Computed values

interstitial O near the interface of SiO2 with the ±c faces of 4H-SiC, 5.0 Å into the amorphous SiO2 from interface 2, the C face, (000-1), of 4H-SiC against SiO2, bonded to 2 Si at charge 0, bonded to 2 Si at charge -2 | r2SCAN meta-GGA (remark: one site in one model; its depth differs with its charge; the same calculation in HSE06 missed its lab check) | thermodynamic transition level ε(0/-1) relative to the 4H-SiC valence band maximum: 1.30 eV